amorphous InGaZnO4 (cooled at 3 K/ps), O atom (neighbours Ga at 1.84 Å (which has 4 O), Ga at 1.85 Å (4 O), Zn at 2.06 Å (5 O); H at 2.27 Å; 2.27 Å from the defect) at an O vacancy with one H 2.9 Å away (charge -1; as H on metal; the missing O was bonded to 3 In; the metals nearest to the vacant site are In at 1.9 Å, In at 1.9 Å, In at 2.0 Å, Zn at 2.9 Å and Ga at 3.5 Å)
functional: DFT (r2SCAN)
remark: such values missed their lab check; a learned potential made the glass; metals trap two of the electrons, and in HSE06 such forms are almost never as stable as charge +1; includes a lasting rearrangement of the glass
quadrupole coupling C_Q of ¹⁷O: -3.64 MHz
field-gradient asymmetry η: 0.75